Simulation summary

When an In atom (with a share of the trapped electrons; neighbours O at 2.13 and 2.21 Å; nearest metal Ga at 3.15 Å; 2.82 Å from the defect) at interstitial H (charge -1; as a hydroxyl; nearest metals Ga at 2.4 Å, In at 2.7 Å, In at 2.8 Å, Ga at 3.0 Å and Ga at 3.1 Å) in amorphous ternary oxide containing indium and gallium in a mole ratio of 1 to 1 is calculated with r2SCAN (remark: such values missed their lab check, which had only other elements; a learned potential made the glass; it may ionize in a larger cell; metals trap two of the electrons, and in HSE06 such forms are almost never as stable as charge +1), the quadrupole coupling constant C_Q of ¹¹⁵In is 362 MHz and the EFG asymmetry parameter η is 0.63. We ran LAK on r²SCAN geometries on an In atom (bonded to 5 O; to 6 O without the defect; 3.14 Å from the defect) at interstitial H (charge -1; as H on metal; nearest metals Zn at 1.7 Å, Zn at 1.9 Å, In at 2.3 Å, Zn at 2.5 Å and Zn at 3.1 Å) in non-crystalline In–Ga–Zn oxide with [In]:[Ga]:[Zn] = 5:1:6 (remark: such values missed their lab check, which had only other elements; a learned potential made the glass; usually not the lowest form at this charge; includes a lasting rearrangement of the glass) and found that its quadrupole coupling constant C_Q of ¹¹⁵In is 190 MHz. We ran r2SCAN on an In atom (bonded to 5 O; 3.96 Å from the defect) at an O vacancy (charge 0; the missing O was bonded to 1 In and 2 Ga; nearest metals Ga at 1.8 Å, In at 1.8 Å, Ga at 2.6 Å, Ga at 3.3 Å and Ga at 3.3 Å) in non-crystalline In–Ga–Zn oxide with [In]:[Ga]:[Zn] = 1:4:1 (remark: such values missed their lab check, which had only other elements; a learned potential made the glass) and found that its quadrupole coupling constant C_Q of ¹¹⁵In is -155 MHz and its EFG asymmetry parameter η is 0.73. When an In atom (bonded to 6 O; 3.67 Å from the defect) at interstitial H (charge +1; as a hydroxyl; nearest metals Zn at 2.4 Å, In at 2.6 Å, Zn at 2.7 Å, In at 2.7 Å and In at 2.8 Å) in amorphous ternary oxide containing indium and zinc in a mole ratio of 5 to 1 is calculated with r2SCAN (remark: such values missed their lab check, which had only other elements; a learned potential made the glass; the sign means little, as η is near 1), the quadrupole coupling constant C_Q of ¹¹⁵In is 120 MHz and the EFG asymmetry parameter η is 0.91. We ran LAK on r²SCAN geometries on an In atom (bonded to 5 O; 3.50 Å from the defect) at an O vacancy holding one H (charge -1; as H on metal; the missing O was bonded to 2 In and 2 Zn; nearest metals Zn at 1.7 Å, In at 1.8 Å, Zn at 2.0 Å, In at 2.4 Å and In at 3.5 Å) in non-crystalline In–Ga–Zn oxide with [In]:[Ga]:[Zn] = 2:1:3 (remark: such values missed their lab check, which had only other elements; a learned potential made the glass; it may ionize in a larger cell; metals trap two of the electrons, and in HSE06 such forms are almost never as stable as charge +1) and found that its quadrupole coupling constant C_Q of ¹¹⁵In is -295 MHz. We ran r2SCAN on an In atom (bonded to 5 O; to 6 O without the defect; 3.70 Å from the defect) at an O vacancy holding two H (charge +2; as one H on metal and a hydroxyl; the missing O was bonded to 1 In, 1 Ga and 1 Zn; nearest metals Zn at 1.9 Å, Ga at 1.9 Å, In at 2.3 Å, Ga at 3.3 Å and In at 3.7 Å) in non-crystalline In–Ga–Zn oxide with [In]:[Ga]:[Zn] = 3:2:1 (remark: such values missed their lab check, which had only other elements; a learned potential made the glass) and found that its quadrupole coupling constant C_Q of ¹¹⁵In is 133 MHz and its EFG asymmetry parameter η is 0.82. When an In atom (bonded to 5 O at 2.00 to 2.25 Å) in non-crystalline In–Ga–Zn oxide with [In]:[Ga]:[Zn] = 4:1:1 (undefected host, quenched structure no. 5) is calculated with r2SCAN (remark: such values missed their lab check, which had only other elements; a learned potential made the glass; the sign means little, as η is near 1), the quadrupole coupling constant C_Q of ¹¹⁵In is -298 MHz and the EFG asymmetry parameter η is 0.91. We ran HSE06 on r²SCAN geometries on an In atom (bonded to 5 O; 3.15 Å from the defect) at interstitial H (charge -1; as H on metal; nearest metals In at 2.1 Å, In at 2.2 Å, In at 2.4 Å, In at 2.5 Å and In at 3.2 Å) in amorphous In2O3 (a-In2O3) (remark: such values missed their lab check, which had only other elements; a learned potential made the glass; usually not the lowest form at this charge; includes a lasting rearrangement of the glass) and found that its quadrupole coupling constant C_Q of ¹¹⁵In is 111 MHz. When an In atom (bonded to 5 O at 2.07 to 2.28 Å) in amorphous ternary oxide containing indium and gallium in a mole ratio of 3 to 1 (undefected host, quenched structure no. 6) is calculated with HSE06 on r²SCAN geometries (remark: such values missed their lab check, which had only other elements; a learned potential made the glass), the quadrupole coupling constant C_Q of ¹¹⁵In is -283 MHz. When an In atom (bonded to 6 O at 2.09 to 2.39 Å) in amorphous ternary oxide containing indium and gallium in a mole ratio of 1 to 2 (undefected host, quenched structure no. 4) is calculated with r2SCAN (remark: such values missed their lab check, which had only other elements; a learned potential made the glass), the quadrupole coupling constant C_Q of ¹¹⁵In is 226 MHz and the EFG asymmetry parameter η is 0.54. We ran HSE06 on r²SCAN geometries on an In atom (bonded to 5 O; 2.00 Å from the defect) at an O vacancy (charge +2; the missing O was bonded to 3 In; nearest metals In at 2.0 Å, In at 2.0 Å, In at 2.2 Å, In at 3.4 Å and In at 3.4 Å) in amorphous ternary oxide containing indium and zinc in a mole ratio of 2 to 1 (remark: such values missed their lab check, which had only other elements; a learned potential made the glass) and found that its quadrupole coupling constant C_Q of ¹¹⁵In is -197 MHz. When an In atom (bonded to 5 O at 2.08 to 2.16 Å) in non-crystalline In–Ga–Zn oxide with [In]:[Ga]:[Zn] = 2:3:1 (undefected host, quenched structure no. 8) is calculated with r2SCAN (remark: such values missed their lab check, which had only other elements; a learned potential made the glass), the quadrupole coupling constant C_Q of ¹¹⁵In is 293 MHz and the EFG asymmetry parameter η is 0.51. When an In atom (bonded to 6 O at 2.07 to 2.30 Å) in a-InGaZnO4 obtained at a quenching rate of 3 K ps⁻¹ (undefected host, quenched structure no. 6) is calculated with r2SCAN (remark: such values missed their lab check, which had only other elements; a learned potential made the glass), the quadrupole coupling constant C_Q of ¹¹⁵In is 237 MHz and the EFG asymmetry parameter η is 0.61. We ran HSE06 on r²SCAN geometries on an In atom (with a share of the trapped electrons; neighbours O at 2.12, 2.14, 2.16 and 2.45 Å; nearest metal Zn at 2.75 Å; 3.15 Å from the defect) at interstitial H (charge -1; as a hydroxyl; nearest metals Zn at 2.4 Å, Zn at 2.4 Å, Ga at 2.8 Å, In at 2.9 Å and Ga at 3.0 Å) in non-crystalline In–Ga–Zn oxide with [In]:[Ga]:[Zn] = 2:1:1 (remark: such values missed their lab check, which had only other elements; a learned potential made the glass; it may ionize in a larger cell; metals trap two of the electrons, and in HSE06 such forms are almost never as stable as charge +1; the sign means little, as η is near 1) and found that its quadrupole coupling constant C_Q of ¹¹⁵In is -282 MHz and its EFG asymmetry parameter η is 0.99. We ran LAK on r²SCAN geometries on an In atom (bonded to 5 O; 3.14 Å from the defect) at an O vacancy (charge +2; the missing O was bonded to 1 In and 3 Zn; nearest metals Zn at 2.3 Å, Zn at 2.3 Å, Zn at 2.5 Å, In at 2.5 Å and Zn at 3.1 Å) in amorphous In-Zn oxide (In:Zn = 1:3) (remark: such values missed their lab check, which had only other elements; a learned potential made the glass; includes a lasting rearrangement of the glass) and found that its quadrupole coupling constant C_Q of ¹¹⁵In is 207 MHz. When an In atom (with a share of the trapped electrons; neighbours O at 2.17, 2.19, 2.25, 2.43 and 2.57 Å; nearest metal Zn at 2.69 Å; 1.89 Å from the defect) at an O vacancy (charge 0; the missing O was bonded to 2 In and 2 Zn; nearest metals Zn at 1.6 Å, In at 1.9 Å, In at 2.4 Å, Zn at 2.6 Å and Ga at 3.3 Å) in non-crystalline In–Ga–Zn oxide with [In]:[Ga]:[Zn] = 1:1:2 is calculated with LAK on r²SCAN geometries (remark: such values missed their lab check, which had only other elements; a learned potential made the glass), the quadrupole coupling constant C_Q of ¹¹⁵In is -134 MHz and the EFG asymmetry parameter η is 0.77. When an In atom (bonded to 4 O; to 5 O without the defect; 2.84 Å from the defect) at an O vacancy (charge 0; the missing O was bonded to 1 In and 3 Zn; nearest metals Zn at 1.5 Å, Zn at 1.7 Å, Zn at 1.8 Å, In at 2.8 Å and In at 2.9 Å) in amorphous ternary oxide containing indium and zinc in a mole ratio of 1 to 2 is calculated with r2SCAN (remark: such values missed their lab check, which had only other elements; a learned potential made the glass; the sign means little, as η is near 1), the quadrupole coupling constant C_Q of ¹¹⁵In is -88 MHz and the EFG asymmetry parameter η is 0.97. We ran HSE06 on r²SCAN geometries on an In atom (bonded to 6 O at 2.11 to 2.34 Å) in non-crystalline In–Ga–Zn oxide with [In]:[Ga]:[Zn] = 5:1:3 (undefected host, quenched structure no. 5) (remark: such values missed their lab check, which had only other elements; a learned potential made the glass) and found that its quadrupole coupling constant C_Q of ¹¹⁵In is -118 MHz. When an In atom (with a share of the trapped electrons; neighbours O at 2.14, 2.20 and 2.27 Å; nearest metal In at 2.84 Å; 3.62 Å from the defect) at interstitial H (charge -1; as a hydroxyl; nearest metals Zn at 2.5 Å, In at 2.7 Å, In at 2.8 Å, In at 3.0 Å and Zn at 3.1 Å) in non-crystalline In–Ga–Zn oxide with [In]:[Ga]:[Zn] = 2:1:2 is calculated with r2SCAN (remark: such values missed their lab check, which had only other elements; a learned potential made the glass; metals trap two of the electrons, and in HSE06 such forms are almost never as stable as charge +1; includes a lasting rearrangement of the glass), the quadrupole coupling constant C_Q of ¹¹⁵In is -306 MHz and the EFG asymmetry parameter η is 0.67. We ran r2SCAN on an In atom (bonded to 6 O; 3.95 Å from the defect) at interstitial H (charge -1; as a hydroxyl; nearest metals In at 2.6 Å, Zn at 2.6 Å, In at 2.6 Å, In at 2.9 Å and Zn at 2.9 Å) in amorphous ternary oxide containing indium and zinc in a mole ratio of 1 to 1 (remark: such values missed their lab check, which had only other elements; a learned potential made the glass; metals trap two of the electrons, and in HSE06 such forms are almost never as stable as charge +1; includes a lasting rearrangement of the glass) and found that its quadrupole coupling constant C_Q of ¹¹⁵In is 308 MHz and its EFG asymmetry parameter η is 0.58. We ran r2SCAN on an In atom (bonded to 5 O at 2.09 to 2.16 Å) in non-crystalline In–Ga–Zn oxide with [In]:[Ga]:[Zn] = 3:1:1 (undefected host, quenched structure no. 8) (remark: such values missed their lab check, which had only other elements; a learned potential made the glass) and found that its quadrupole coupling constant C_Q of ¹¹⁵In is 234 MHz and its EFG asymmetry parameter η is 0.19. When an In atom (bonded to 5 O; 2.97 Å from the defect) at interstitial H (charge +1; as a hydroxyl; nearest metals In at 2.6 Å, Zn at 2.7 Å, In at 2.8 Å, Zn at 2.9 Å and In at 3.0 Å) in non-crystalline In–Ga–Zn oxide with [In]:[Ga]:[Zn] = 1:2:1 is calculated with LAK on r²SCAN geometries (remark: such values missed their lab check, which had only other elements; a learned potential made the glass; the sign means little, as η is near 1), the quadrupole coupling constant C_Q of ¹¹⁵In is -260 MHz. When an In atom (bonded to 5 O; 2.89 Å from the defect) (the higher in coupling of 2 such) at interstitial H (charge -1; as H on metal; nearest metals In at 1.8 Å, Ga at 2.3 Å, In at 2.9 Å, In at 2.9 Å and In at 3.7 Å) in amorphous In-Ga-Zn oxide (In:Ga:Zn = 10:1:1) is calculated with HSE06 on r²SCAN geometries (remark: such values missed their lab check, which had only other elements; a learned potential made the glass; usually not the lowest form at this charge; the sign means little, as η is near 1), the quadrupole coupling constant C_Q of ¹¹⁵In is -221 MHz. We ran HSE06 on r²SCAN geometries on an In atom (bonded to 6 O at 2.04 to 2.47 Å) in amorphous In-Ga oxide (In:Ga = 2:1) (defect-free, quenched sample 6) (remark: such values missed their lab check, which had only other elements; a learned potential made the glass) and found that its quadrupole coupling constant C_Q of ¹¹⁵In is 434 MHz.